Simulation summary

| formula | symmetry | case | functional | work function [eV] |
|---|---|---|---|---|
| orthorhombic WMo2 (0 0 1) | Fmmm | 20.2 Å film | rev-vdW-DF2 | 4.7 |
| D023 HfAl3 (1 0 0) | I4/mmm | 6.0 Å film | DFT-PBE | 4.3 |
| L12 HfRh3 (1 1 1) | - | 4.5 Å film | RPBE | 4.5 |
| orthorhombic WZrSi2 (0 1 0) | Pmc2_1 | 14.9 Å film | optB88-vdW | 3.8 |